Hf0.5Zr0.5O2 (orthorhombic, Pca21, polar) with 6.25% of the anions replaced by S, cell relaxed to zero stress, single Hf16Zr16O60S4 SQS, lowest-energy polarization inversion path found with no imposed uniformity, 32 f.u.
functional: r2SCAN+rVV10
remark: not checked against measurements; the path passes a structure below both polar states
switching barrier: 19.5 meV per formula unit

fluorinated β-Ga2O3(010) with 11.6 F/nm², ligand transfer F* + AlCl(CH3)2 → CH3* + AlFCl(CH3), which hands CH3 to a top Ga atom (originally bonded to 3 F and 2 O; already with 1 CH3 in place of as many F), 1.37 nm² slab cell
functional: r2SCAN+rVV10
remark: not checked against measurements; the ligand ends on another atom; the surface is metastable, as it has a lower form
reaction energy (from the most strongly bound state found to the separated products): 2.27 eV

ZnO, Al_Zn-N_O pair, most favourable atomic arrangement for each defect charge
functional: HSE
remark: not checked against measurements
change in formation energy at a hydrostatic volume change of -1.5% (charge 0): -49 meV
change in formation energy at a hydrostatic volume change of +1.5% (charge 0): 47 meV
change in formation energy at -2% biaxial strain in the (001) plane (charge 0): -64 meV
change in formation energy at +2% biaxial strain in the (001) plane (charge 0): 74 meV
change in formation energy at -1% strain under uniaxial stress along [100] in the most favourable orientation (charge 0): -10 meV
change in formation energy at +1% strain under uniaxial stress along [100] in the most favourable orientation (charge 0): 10 meV

ZnSe, K_i defect, atoms exchanged with reservoirs of the pure elements
functional: HSE
remark: a lower state may be missing; not checked against measurements
formation energy with Fermi level in mid gap: 1.52 eV
most stable charge with Fermi level in mid gap: 1 e
formation energy with Fermi level at valence band top (charge +1): 0.31 eV